First-principles data

Crystal  Symmetry  System  Method  Result
reactant complex of the gas-phase protolysis WH(CH3O)Cp2 + CH3OH → W(CH3O)2Cp2 + H2  -  singlet  ωB97X-D3(BJ)  H–H distance (bond formed in the reaction) 2.59 Å; Mayer bond index for the H-H bond formed by the reaction 0.00
Mo  Im-3m  complex formed by two interstitial hydrogen atoms, 108-site supercell  DFT-r2SCAN  H–H distance in the lowest-energy configuration found 3.14 Å
transition state of the gas-phase oxidative addition MoHCp(CO)2 + H2 → MoH3Cp(CO)2  -  singlet path, step 2 of 2  ωB97X-D3(BJ)  interatomic distance for the H–H bond that undergoes cleavage 1.32 Å; Mayer bond order of the hydrogen–hydrogen bond that breaks during the reaction 0.18; d(Mo–H) for the bond formed by the reaction 1.70 Å; Mayer bond order of the new Mo–H bond made by the reaction 0.67
activated complex in the gas-phase protolytic reaction between GeH₄ and CH₃C(O)OH that yields GeH₃OC(CH₃)(O) and H₂  -  singlet path  ωB97X-D3(BJ)  forming H-H bond distance 0.95 Å; MBO of the forming H–H bond 0.52
gas-phase abstraction from Si(CH₃)₄ by atomic hydrogen to form Si(CH₂)(CH₃)₃ and H₂  -  -  ωB97X-D3(BJ)  length of the new H-H bond in the second product 0.76 Å; Mayer bond order of the new H-H bond in the second product 1.00
transition state of the gas-phase oxidative addition Mo(EtCp)2 + H2 → MoH2(EtCp)2  -  triplet path  ωB97X-D3(BJ)  breaking H–H bond length 1.30 Å; H-H Mayer bond order (breaking bond) 0.20; shorter forming Mo-H bond length 1.70 Å; Mo-H Mayer bond order of the shorter forming bond 0.72; molybdenum–hydrogen distance in the longer forming bond 1.71 Å; Mayer bond order for the longer incipient Mo-H bond 0.72